Computed values

formula, system, method, remark, quadrupole coupling C_Q of ¹⁷O [MHz]
non-crystalline InGaZnO4 formed by cooling at 270 kelvin per picosecond, "O atom (bonded to 2 Ga and 1 Zn; 3.73 Å from the defect) at interstitial H (charge -1; as H on metal; nearest metals Ga at 1.8 Å, Zn at 1.8 Å, Zn at 2.0 Å, Ga at 2.7 Å and In at 3.5 Å)", HSE06 on r2SCAN geometries, such values missed their lab check; a learned potential made the glass; usually not the lowest form at this charge, 5.42
"amorphous mixed oxide of indium, gallium and zinc in the atomic proportions 4:1:1", "O atom (bonded to 3 In; 3.29 Å from the defect) at an O vacancy (charge 0; the missing O was bonded to 1 In, 1 Ga and 2 Zn; nearest metals Ga at 1.6 Å, In at 1.7 Å, Zn at 2.4 Å, Zn at 2.5 Å and Zn at 3.5 Å)", HSE06 on r2SCAN geometries, such values missed their lab check; a learned potential made the glass, 5.84
"amorphous mixed oxide of indium, gallium and zinc in the atomic proportions 4:2:3", "O atom (bonded to 2 In and 2 Zn; 3.34 Å from the defect) at interstitial H (charge +1; as a hydroxyl; nearest metals Zn at 2.3 Å, Zn at 2.4 Å, Zn at 2.4 Å, In at 2.5 Å and Ga at 3.0 Å)", HSE06 on r2SCAN geometries, "such values missed their lab check; a learned potential made the glass; the sign means little, as η is near 1", -2.77